Relaxed structures from a DFT study of Si on Y's site in Y2O3 (Ia-3)

They can include metastable forms, forms that only their symmetry keeps from distorting, and reference structures, such as a clean host or a free molecule. Many lattices were held, and may come from another functional. Learned potentials proposed many of the starting structures, and made any amorphous part.

A supercell with the defect (48 O, 1 Si and 31 Y atoms, charge +2, net moment 1 μB), relaxed in r2SCAN:
80
Lattice="0 10.6089 0 0 0 -10.6089 -10.6089 0 0" pbc="T T T"
Y -2.648 2.308 -10.599
Y -0.003 5.308 -10.606
Y -8.02 8.28 -10.603
O -6.843 1.386 -9.582
O -3.814 3.929 -9.563
O -1.515 9.241 -9.568
O -9.106 6.666 -9.534
O -9.542 3.769 -9.264
O -6.35 9.129 -9.287
O -1.039 1.478 -9.231
O -4.252 6.805 -9.238
O -3.959 1.032 -9.128
O -6.69 4.254 -9.147
O -1.37 6.356 -9.123
O -9.241 9.591 -9.085
Y -5.296 2.663 -8.295
Y -10.606 7.956 -8.296
Y -7.623 -0.001 -7.965
Y -8.292 5.309 -7.961
Y -2.976 5.304 -7.959
Y -2.317 10.608 -7.959
Y -10.604 2.646 -7.621
Y -5.298 7.958 -7.642
O -9.223 1.033 -6.783
O -1.364 4.253 -6.776
O -6.687 6.363 -6.774
O -3.948 9.571 -6.785
O -4.248 3.8 -6.685
O -1.026 9.123 -6.664
O -6.335 1.495 -6.646
O -9.541 6.84 -6.647
O -9.099 3.943 -6.365
O -3.808 6.684 -6.362
O -1.486 1.351 -6.32
O -6.831 9.233 -6.35
Y -7.945 2.358 -5.363
Y -0.021 0.011 -5.312
Y -2.662 2.976 -5.307
Y -10.6 5.336 -5.298
Y -5.276 5.295 -5.309
Y -7.889 7.609 -5.303
Y -2.642 8.281 -5.296
Y -5.31 10.563 -5.317
O -3.899 1.366 -4.254
O -6.789 3.905 -4.256
O -9.828 1.843 -4.162
O -1.492 6.665 -4.25
O -1.017 3.78 -3.915
O -6.33 6.778 -3.94
O -4.259 9.113 -3.927
O -3.923 4.229 -3.803
O -9.211 6.467 -3.795
O -1.345 9.564 -3.809
O -8.86 9.706 -3.751
O -6.935 0.952 -3.649
Y -5.316 2.67 -2.975
Y -0.003 7.986 -2.895
Si -7.96 0.029 -2.678
Y -3.006 0.002 -2.654
Y -7.619 5.318 -2.656
Y -2.325 5.307 -2.64
Y -0.022 2.656 -2.278
Y -5.326 7.954 -2.336
O -8.833 1.056 -1.668
O -6.934 9.719 -1.717
O -1.353 1.033 -1.479
O -9.216 4.199 -1.492
O -3.951 6.371 -1.524
O -4.264 1.503 -1.384
O -6.334 3.851 -1.38
O -1.093 6.76 -1.389
O -6.805 6.729 -1.069
O -9.772 8.859 -1.125
O -3.904 9.245 -1.059
O -1.49 3.917 -1.043
Y -5.326 0.045 -0.002
Y -7.893 3.018 -0.016
Y -5.293 5.332 -0.003
Y -2.666 7.624 -0.01
Y -0.024 10.512 -0.022

A supercell with the defect (48 O, 1 Si and 31 Y atoms, charge +2, net moment 1 μB), relaxed in HSE06:
80
Lattice="0 10.6089 0 0 0 -10.6089 -10.6089 0 0" pbc="T T T"
Y -2.648 2.305 -10.596
Y -0.004 5.311 -10.602
Y -8.028 8.282 -10.604
O -6.841 1.39 -9.578
O -3.818 3.929 -9.562
O -1.519 9.239 -9.564
O -9.108 6.665 -9.53
O -9.542 3.772 -9.258
O -6.354 9.135 -9.285
O -1.042 1.475 -9.228
O -4.251 6.802 -9.238
O -3.957 1.035 -9.131
O -6.69 4.255 -9.148
O -1.373 6.356 -9.124
O -9.243 9.588 -9.085
Y -5.292 2.665 -8.299
Y -10.606 7.952 -8.298
Y -2.315 0 -7.961
Y -8.297 5.307 -7.959
Y -2.979 5.302 -7.958
Y -7.622 10.605 -7.968
Y -10.603 2.646 -7.619
Y -5.297 7.955 -7.642
O -9.221 1.036 -6.775
O -1.365 4.25 -6.773
O -6.686 6.36 -6.773
O -3.946 9.566 -6.785
O -6.333 1.491 -6.652
O -4.247 3.8 -6.684
O -1.028 9.124 -6.666
O -9.542 6.834 -6.648
O -9.1 3.938 -6.361
O -3.811 6.683 -6.364
O -6.827 9.227 -6.353
O -1.478 1.35 -6.318
Y -7.924 2.359 -5.379
Y -2.659 2.982 -5.3
Y -10.606 5.332 -5.292
Y -5.272 5.293 -5.307
Y -7.882 7.593 -5.311
Y -2.642 8.279 -5.295
Y -5.305 10.557 -5.322
Y -0.03 10.606 -5.327
O -3.907 1.365 -4.252
O -6.783 3.903 -4.256
O -9.821 1.843 -4.158
O -1.489 6.669 -4.249
O -1.023 3.784 -3.91
O -6.332 6.771 -3.941
O -4.256 9.112 -3.929
O -3.926 4.229 -3.804
O -9.21 6.47 -3.798
O -1.345 9.563 -3.814
O -8.863 9.721 -3.752
O -6.938 0.96 -3.656
Y -5.313 2.674 -2.973
Y -0.003 7.984 -2.89
Si -7.962 0.037 -2.68
Y -3.013 0.003 -2.654
Y -7.616 5.319 -2.655
Y -2.319 5.307 -2.645
Y -0.037 2.674 -2.267
Y -5.324 7.95 -2.335
O -8.838 1.066 -1.683
O -6.935 9.729 -1.721
O -1.356 1.039 -1.476
O -9.218 4.203 -1.484
O -3.951 6.373 -1.521
O -4.261 1.501 -1.383
O -6.338 3.859 -1.379
O -1.096 6.751 -1.39
O -6.804 6.734 -1.071
O -9.786 8.845 -1.113
O -3.911 9.245 -1.062
O -1.486 3.917 -1.037
Y -5.326 0.048 0.001
Y -7.887 3.031 -0.008
Y -5.291 5.336 -0.004
Y -2.668 7.617 -0.011
Y -0.032 10.5 -0.023

A supercell with the defect (48 O, 1 Si and 31 Y atoms, charge +2, net moment 1 μB), relaxed in PBEsol:
80
Lattice="0 10.6089 0 0 0 -10.6089 -10.6089 0 0" pbc="T T T"
Y -5.313 0.051 -10.603
Y -7.992 8.275 -10.584
O -6.826 1.391 -9.571
O -3.819 3.93 -9.557
O -1.495 9.248 -9.582
O -9.113 6.673 -9.543
O -9.539 3.788 -9.26
O -6.347 9.134 -9.277
O -1.034 1.477 -9.24
O -4.249 6.805 -9.234
O -3.949 1.042 -9.135
O -6.691 4.254 -9.149
O -1.371 6.361 -9.139
O -9.234 9.586 -9.107
Y -5.295 2.661 -8.291
Y -10.606 7.963 -8.301
Y -7.616 0.004 -7.959
Y -2.305 0.004 -7.959
Y -8.303 5.309 -7.96
Y -2.984 5.31 -7.96
Y -10.607 2.656 -7.618
Y -5.295 7.958 -7.628
O -9.234 1.034 -6.808
O -1.372 4.257 -6.779
O -6.691 6.364 -6.77
O -3.948 9.576 -6.784
O -4.249 3.813 -6.684
O -9.54 6.831 -6.658
O -1.034 9.141 -6.679
O -6.347 1.484 -6.642
O -9.113 3.946 -6.376
O -3.818 6.689 -6.361
O -1.493 1.37 -6.335
O -6.825 9.227 -6.349
Y -0.026 0.071 -5.294
Y -7.989 2.344 -5.337
Y -2.665 2.995 -5.304
Y -5.285 5.291 -5.308
Y 0 5.327 -5.303
Y -7.886 7.592 -5.309
Y -2.639 8.302 -5.306
Y -5.313 10.567 -5.317
O -1.482 6.688 -4.251
O -3.905 1.373 -4.25
O -9.772 1.78 -4.165
O -6.79 3.897 -4.246
O -1.07 3.834 -3.915
O -6.335 6.767 -3.935
O -4.255 9.12 -3.927
O -3.939 4.239 -3.8
O -9.212 6.449 -3.813
O -1.351 9.571 -3.823
O -8.861 9.624 -3.705
O -6.928 0.929 -3.628
Y -5.319 2.668 -2.977
Y -0.009 7.975 -2.951
Si -7.969 0.005 -2.657
Y -3.013 0.005 -2.655
Y -7.614 5.309 -2.655
Y -2.319 5.309 -2.655
Y -0.012 2.645 -2.357
Y -5.319 7.95 -2.333
O -6.929 9.693 -1.682
O -8.864 0.995 -1.611
O -1.351 1.048 -1.487
O -9.213 4.17 -1.497
O -3.938 6.381 -1.509
O -4.256 1.5 -1.383
O -6.336 3.853 -1.375
O -1.071 6.783 -1.395
O -1.483 3.931 -1.057
O -6.79 6.724 -1.066
O -9.777 8.837 -1.141
O -3.905 9.246 -1.061
Y -2.64 2.316 -0.003
Y -7.886 3.028 -0.001
Y -5.285 5.328 -0.002
Y -0.001 5.293 -0.006
Y -2.665 7.624 -0.007
Y -0.027 10.545 -0.016

A supercell with the defect (48 O, 1 Si and 31 Y atoms, charge +2, net moment 1 μB), relaxed in RPBE:
80
Lattice="0 10.6089 0 0 0 -10.6089 -10.6089 0 0" pbc="T T T"
Y -5.314 0.048 -10.605
Y -7.988 8.271 -10.584
O -6.845 1.379 -9.582
O -3.807 3.933 -9.565
O -1.506 9.256 -9.589
O -9.099 6.665 -9.548
O -9.548 3.764 -9.273
O -6.337 9.119 -9.282
O -1.026 1.49 -9.245
O -4.257 6.816 -9.238
O -3.954 1.034 -9.122
O -6.692 4.253 -9.14
O -1.366 6.354 -9.126
O -9.236 9.594 -9.096
Y -5.299 2.66 -8.287
Y -10.605 7.963 -8.296
Y -7.621 0.004 -7.959
Y -2.311 0.004 -7.958
Y -8.293 5.309 -7.96
Y -2.978 5.309 -7.96
Y -10.605 2.654 -7.623
Y -5.299 7.958 -7.632
O -9.235 1.026 -6.818
O -1.366 4.264 -6.792
O -6.691 6.364 -6.78
O -3.953 9.584 -6.796
O -4.257 3.801 -6.681
O -1.024 9.127 -6.672
O -6.337 1.499 -6.638
O -9.549 6.854 -6.646
O -9.099 3.953 -6.371
O -3.806 6.685 -6.354
O -1.503 1.361 -6.326
O -6.844 9.239 -6.338
Y -0.016 0.058 -5.295
Y -7.982 2.349 -5.338
Y -2.666 2.987 -5.305
Y -5.289 5.294 -5.309
Y 0 5.33 -5.305
Y -7.897 7.612 -5.297
Y -2.641 8.296 -5.307
Y -5.313 10.57 -5.314
O -3.889 1.369 -4.256
O -6.803 3.904 -4.252
O -1.496 6.684 -4.258
O -9.773 1.782 -4.165
O -1.064 3.823 -3.92
O -6.332 6.783 -3.939
O -4.26 9.108 -3.929
O -3.944 4.245 -3.79
O -9.219 6.444 -3.797
O -1.342 9.578 -3.81
O -8.836 9.625 -3.715
O -6.913 0.931 -3.624
Y -5.319 2.667 -2.974
Y -0.011 7.977 -2.946
Si -7.953 0.007 -2.657
Y -3.003 0.004 -2.655
Y -7.622 5.31 -2.655
Y -2.328 5.31 -2.654
Y -0.014 2.644 -2.359
Y -5.32 7.951 -2.336
O -6.915 9.691 -1.689
O -8.832 1.002 -1.598
O -1.343 1.039 -1.498
O -9.22 4.177 -1.514
O -3.945 6.373 -1.521
O -4.261 1.511 -1.38
O -6.333 3.836 -1.372
O -1.068 6.792 -1.391
O -6.804 6.717 -1.059
O -9.778 8.836 -1.139
O -3.89 9.249 -1.054
O -1.496 3.933 -1.05
Y -2.641 2.321 -0.001
Y -7.898 3.005 -0.016
Y -5.29 5.325 -0.001
Y -0.001 5.291 -0.005
Y -2.666 7.631 -0.006
Y -0.018 10.555 -0.015
